formula, case, method, remark, "intrinsic coercive field from the maximum slope of the switching path, forward [MV/cm]", "backward-switching intrinsic E_c, from the steepest gradient of the energy–polarization path [MV/cm]"
"polar orthorhombic HfO₂ whose cation sites are 12.5% Al and 6.25% Ti, with 3.12% of the O sites vacant to compensate", "stress-free, one quasi-random Hf26Al4Ti2O62 cell, uniform polarization reversal with the polar and spacer layers swapping roles", r²SCAN+rVV10, this method missed its lab check; the polar phase is strongly distorted; real films switch at far lower fields, 8.6, 13.8
Sn-alloyed polar Pca2₁ Hf₀.₅Zr₀.₅O₂ with Sn on 12.5% of cation sites, "stress-free, one quasi-random Hf14Zr14Sn4O64 cell, uniform polarization reversal with oxygen crossing the cation planes, through Pbcm", r²SCAN+rVV10, this method missed its lab check; real films switch at far lower fields, 14.7, 14.7
"wurtzite GaN alloyed with Ca and Zr at 12.5% and 12.5% of the cation sites, respectively", "stress-free, one quasi-random Ga36Ca6Zr6N48 cell, uniform polarization reversal through the layered hexagonal structure", r²SCAN, the same calculation in r2SCAN+rVV10 missed its lab check; real films switch at far lower fields, 24.8, 25.1
wz-GaN with a cation-site Y concentration of 16.7%, "stress-free, one quasi-random Ga40Y8N48 cell, uniform polarization reversal through the layered hexagonal structure", LDA, the same calculation in r2SCAN+rVV10 missed its lab check; real films switch at far lower fields, 30.5, 30.5
wurtzite AlN with Nd on 25% of the cation sites, "stress-free, one quasi-random Al36Nd12N48 cell, uniform polarization reversal through the layered hexagonal structure", PBEsol, the same calculation in r2SCAN+rVV10 missed its lab check; real films switch at far lower fields, 38.0, 34.6
Ti-alloyed polar Pca2₁ ZrO₂ with Ti on 6.25% of cation sites, "(111) film at -1% biaxial strain, one quasi-random Zr30Ti2O64 cell, uniform polarization reversal with oxygen crossing the cation planes, through Pbcm", r²SCAN+rVV10, this method missed its lab check; real films switch at far lower fields, 12.4, 12.5
wurtzite GaN with Hf on 6.25% of the cation sites and compensating vacancies on 2.08% of the cation sites, "stress-free, one quasi-random Ga44Hf3N48 cell, uniform polarization reversal through the layered hexagonal structure", r²SCAN, the same calculation in r2SCAN+rVV10 missed its lab check; real films switch at far lower fields, 31.7, 31.7
polar o-ZrO₂ with 3.12% of the cations replaced by Ba and 1.56% of the O sites left vacant as compensation, "(111) film at 0% biaxial strain, one quasi-random Zr31BaO63 cell, uniform polarization reversal with oxygen crossing the cation planes, through Pbcm", PBEsol, the same calculation in r2SCAN+rVV10 missed its lab check; real films switch at far lower fields, 16.0, 14.8
Ge-alloyed polar Pca2₁ Hf₀.₅Zr₀.₅O₂ with Ge on 6.25% of cation sites, "(001) film at -1% biaxial strain, one quasi-random Hf15Zr15Ge2O64 cell, uniform polarization reversal through the tetragonal structure", LDA, the same calculation in r2SCAN+rVV10 missed its lab check; real films switch at far lower fields, 10.0, 10.0
"Sc,F-codoped polar orthorhombic HfO₂ (Pca2₁) with Sc on 12.5% of cation sites and F on 6.25% of anion sites", "stress-free, one quasi-random Hf28Sc4O60F4 cell, uniform polarization reversal through the tetragonal structure", r²SCAN, the same calculation in r2SCAN+rVV10 missed its lab check; the tetragonal structure is distorted; real films switch at far lower fields, 22.2, 18.0
"wurtzite GaN alloyed with Ca and Hf at 4.17% and 4.17% of the cation sites, respectively", "stress-free, one quasi-random Ga44Ca2Hf2N48 cell, uniform polarization reversal through the layered hexagonal structure", r²SCAN, the same calculation in r2SCAN+rVV10 missed its lab check; real films switch at far lower fields, 35.5, 34.4
HfO₂ (Pca2₁), "(101) film at -3% biaxial strain, uniform polarization reversal with oxygen crossing the cation planes, through Pbcm", PBEsol, the same calculation in r2SCAN+rVV10 missed its lab check; real films switch at far lower fields, 15.1, 15.1
wz-GaN with a cation-site Gd concentration of 8.33%, "(0001) film at +2% biaxial strain, one quasi-random Ga44Gd4N48 cell, uniform polarization reversal through the layered hexagonal structure", r²SCAN, the same calculation in r2SCAN+rVV10 missed its lab check; real films switch at far lower fields, 35.1, 35.1
polar Pca2₁ phase of ZrO₂ with 12.5 cat.% In and 12.5 cat.% Ta, "stress-free, one quasi-random Zr24In4Ta4O64 cell, uniform polarization reversal with oxygen crossing the cation planes, through Pbcm", PBEsol, the same calculation in r2SCAN+rVV10 missed its lab check; real films switch at far lower fields, 16.3, 14.3
"Ta,N-codoped polar orthorhombic Hf₀.₅Zr₀.₅O₂ (Pca2₁) with Ta on 6.25% of cation sites and N on 3.12% of anion sites", "stress-free, one quasi-random Hf15Zr15Ta2O62N2 cell, uniform polarization reversal with the polar and spacer layers swapping roles", r²SCAN+rVV10, this method missed its lab check; another path to the same state is lower; real films switch at far lower fields, 15.3, 13.7
wz-GaN with a cation-site La concentration of 8.33%, "stress-free, one quasi-random Ga44La4N48 cell, uniform polarization reversal through the layered hexagonal structure", LDA, the same calculation in r2SCAN+rVV10 missed its lab check; real films switch at far lower fields, 37.1, 36.9
ferroelectric Pca21-phase ZrO₂ with uncompensated V_O (1.56% of O sites), "stress-free, Zr32O63 cell, uniform polarization reversal through the tetragonal structure", LDA, the same calculation in r2SCAN+rVV10 missed its lab check; real films switch at far lower fields, 11.0, 11.0
Ce-alloyed polar Pca2₁ HfO₂ with Ce on 6.25% of cation sites, "(001) film at +2% biaxial strain, one quasi-random Hf30Ce2O64 cell, uniform polarization reversal with oxygen crossing the cation planes, through Pbcm", r²SCAN, the same calculation in r2SCAN+rVV10 missed its lab check; real films switch at far lower fields, 17.3, 17.3
polar orthorhombic (Pca21) Hf0.5Zr0.5O2 with Mg on 3.12% of the cation sites and compensating vacancies on 1.56% of the O sites, "(111) film at 0% biaxial strain, one quasi-random Zr16Hf15MgO63 cell, uniform polarization reversal through the tetragonal structure", PBEsol, the same calculation in r2SCAN+rVV10 missed its lab check; real films switch at far lower fields, 11.1, 10.4
polar o-ZrO₂ with 18.8% of the cations replaced by Sc and 4.69% of the O sites left vacant as compensation, "stress-free, one quasi-random Zr26Sc6O61 cell, uniform polarization reversal through the tetragonal structure", r²SCAN+rVV10, this method missed its lab check; a more distorted form of the stress-free polar phase is lower; real films switch at far lower fields, 4.7, 3.1
"lanthanum-substituted ZrO₂ in the ferroelectric o-phase (Pca21) with a cation doping level of 6.25%, a compensating vacancy concentration of 1.56% of O sites and sequential dopant filling of adjacent (001) cation layers", "stress-free, Zr30La2O63 cell, uniform polarization reversal with oxygen crossing the cation planes, through Pbcm", r²SCAN, the same calculation in r2SCAN+rVV10 missed its lab check; real films switch at far lower fields, 13.3, 14.0
polar o-ZrO₂ with 6.25% of the cations replaced by Gd and 1.56% of the O sites left vacant as compensation, "(001) film at +2% biaxial strain, one quasi-random Zr30Gd2O63 cell, uniform polarization reversal with oxygen crossing the cation planes, through Pbcm", PBEsol, the same calculation in r2SCAN+rVV10 missed its lab check; real films switch at far lower fields, 15.6, 14.4
polar o-Hf₀.₅Zr₀.₅O₂ with 6.25% of the cations replaced by Al and 1.56% of the O sites left vacant as compensation, "stress-free, one quasi-random Hf15Zr15Al2O63 cell, uniform polarization reversal with oxygen crossing the cation planes, through Pbcm", r²SCAN+rVV10, this method missed its lab check; real films switch at far lower fields, 17.6, 14.8
polar o-ZrO₂ with 3.12% of the cations replaced by Ca and 1.56% of the O sites left vacant as compensation, "(111) film at -2% biaxial strain, one quasi-random Zr31CaO63 cell, uniform polarization reversal through the tetragonal structure", LDA, the same calculation in r2SCAN+rVV10 missed its lab check; real films switch at far lower fields, 9.3, 8.6